First-principles data

| Crystal | Symmetry | Functional | Remark | Result |
|---|---|---|---|---|
| HfTeI | P-1, No. 2 | optB86b-vdW | - | enthalpy of formation -0.76 eV atom⁻¹ |
| In4Sb3Te | P-43m, No. 215 | r2SCAN+rVV10 | - | calculated density 5.42 g/cc; ΔE vs. competing phases 98 meV per atom; atomisation energy per atom 2.83 eV atom⁻¹; DOS(E_F) 0.30 per eV per atom |
| Nb9O21(PO4) | C2 | r2SCANh | - | magnetization M 0.00 Bohr magnetons per atom |
| YbNi2Si2 | I4/mmm, No. 139 | r2SCAN | the magnetic order is undecided | magnetization M 0.00 Bohr magnetons per atom |
| Zn2VN3 | Cmc21, No. 36 | r2SCAN | - | enthalpy of formation -0.59 eV atom⁻¹ |
| barium zincate (BaZnO2) | Cmcm, No. 63 | r2SCAN | - | m_h* along the heaviest direction 26.24 m_0; splitting between the top two valence bands at the VBM 0.40 eV; minimum CB to CB+1 separation ΔE_min around the CBM 1.84 eV; smallest energy separation to the next band among states near the valence band maximum 0.33 eV; abs(E_c↑ − E_c↓) 0.00 eV; splitting between the spin-up and spin-down valence band maxima 0.00 eV |
| ScTh2Te4 | C2/m | r2SCAN+rVV10 | - | enthalpy of formation -1.34 eV atom⁻¹ |
| ThCo2B2 | I4/mmm | PBEsol | - | magnetization M 0.00 Bohr magnetons per atom |